Calculated properties

Calculations on rhombohedral Ba2BiSbO6 with r2SCAN yield a ΔE (vs. Fm-3m phase) of -7.61 meV/atom.